Computed values

At the DFT (r2SCAN) level, orthorhombic Zr<sub>6</sub>C<sub>2</sub>O(0 1 2) (Pnnm, No. 58) shows a workfunction of 3.09 eV.